Simulation summary

1. La5NO2SeS3 (Cm): hybrid DFT (HSE06) (remark: doubtful: it includes the strain energy of another functional's geometry) energy relative to the composition-weighted average of La5NO2S4 and La5NO2Se4 in their C2/m forms 6.472 meV atom⁻¹